DFT results

Crystal & Space group & Functional & Small-sphere absorption in water over the 400–700 nm range [μm²/μm³] & Small-sphere absorption in water over the 700–1350 nm range [μm²/μm³] \\
\hline
Ca2La2Ir & No. 123 & r²SCAN & 29 & 6.1 \\
AgAu2 & No. 164 & r²SCAN & 36 & 0.88 \\
Mg2PtGe & P21/m & r²SCAN & 18 & 6.7 \\
LaIrGe & No. 62 & r²SCAN & 16 & 6.4 \\
MgRh4Ir3 & No. 12 & r²SCAN & 8.5 & 1.8 \\
YPtIn6 & P4/mmm & r²SCAN & 10 & 4.1 \\
Yb2Sn & No. 194 & r²SCAN & 16 & 6.0 \\
MgZn2In & No. 38 & r²SCAN & 5.8 & 2.0 \\
Ca2Au7Zn & No. 115 & r²SCAN & 29 & 5.3 \\
BaIrZn2Ge & No. 123 & r²SCAN & 11 & 5.4 \\
CaAl3 & No. 59 & r²SCAN & 9.4 & 3.2 \\
Ir4AlB3 & No. 47 & r²SCAN & 11 & 7.9 \\
SrPd3P & No. 129 & r²SCAN & 19 & 6.1 \\
Y3Os & No. 62 & r²SCAN & 14 & 5.9 \\
CaHfPd6 & No. 123 & r²SCAN & 10 & 4.9 \\
Sr2NiPt3Sb4 & P-4m2 & r²SCAN & 24 & 7.7 \\
AgSb & P-1 & r²SCAN & 13 & 4.7 \\
TiPd2Pt & No. 63 & r²SCAN & 7.7 & 2.0 \\
HfRh8Sb2 & No. 71 & r²SCAN & 12 & 3.4 \\
La3HfPd12 & No. 123 & r²SCAN & 8.6 & 4.4 \\
PdAu3Ga2 & No. 12 & r²SCAN & 19 & 3.3 \\
ThZn4Ga3 & No. 123 & r²SCAN & 9.4 & 5.4 \\
Ti3AlB4 & No. 47 & r²SCAN & 13 & 5.3 \\
LiGdPt4 & No. 216 & r²SCAN & 17 & 4.2 \\